Calculated properties

Task: estimate the r²SCAN result for SrCaCu4 (space group Immm).
Answer: ε_2 at 0.5 eV excluding the intraband (Drude) term 61, ε_2 at 0.75 eV excluding the intraband (Drude) term 19, ε_2 at 1 eV excluding the intraband (Drude) term 11, ε_2 at 1.25 eV excluding the intraband (Drude) term 16, ε_2 at 1.5 eV excluding the intraband (Drude) term 14 and ε_2 at 2 eV excluding the intraband (Drude) term 8.9